## elementary step N₂H₄* ⟶ NH₂NH* + H* on a Ru(101̄5) surface precovered with 2,3-dimethylbutadiene at 1.2 nm⁻², 1.69 nm² cell, dmbd: 2,3-dimethylbutadiene
optB88-vdW//rev-vdW-DF2 results
remark: the same calculation in rev-vdW-DF2 missed its lab check on clean surfaces' barriers; any barrier to entering the layer is left out
energy of the transition state relative to the gas-phase reactant: -1.18 eV